Calculated properties

Ta₃Ru₂Rh₂Co₅ (Pmm2, #25), -1.5% isotropic strain within the (001) plane
functional: DFT-PBE
length of lattice vector a: 3.707 Å
lattice parameter b: 3.714 Å
c-axis lattice parameter: 11.43 Å
volumetric mass density: 13.14 g/cm³
mean nearest-neighbour (NN) spacing: 2.624 Å
smallest first-neighbour distance of rhodium: 2.624 Å

Ta₃MoVC₅ (R3m, #160)
functional: DFT-PBE
length of lattice vector a: 3.118 Å
c-axis lattice parameter: 37.95 Å
volumetric mass density: 11.69 g/cm³
mean nearest-neighbour (NN) spacing: 2.191 Å
smallest first-neighbour distance of molybdenum: 2.194 Å
d_max from Mo to its first coordination shell: 2.197 Å

Si3GeN4SeO (P1), -0.75% biaxial strain in the (100) plane
functional: DFT-r2SCAN
length of lattice vector a: 4.902 Å
lattice parameter b: 5.489 Å
c-axis lattice parameter: 5.512 Å
volumetric mass density: 3.971 g/cm³
mean nearest-neighbour (NN) spacing: 1.760 Å
smallest first-neighbour distance of selenium: 2.227 Å

TiNbGa₂ (Pmmm, #47), -1.5% isotropic strain within the (001) plane
functional: DFT (LDA)
length of lattice vector a: 2.746 Å
lattice parameter b: 3.862 Å
c-axis lattice parameter: 5.609 Å
volumetric mass density: 7.824 g/cm³
mean nearest-neighbour (NN) spacing: 2.736 Å
smallest first-neighbour distance of gallium: 2.731 Å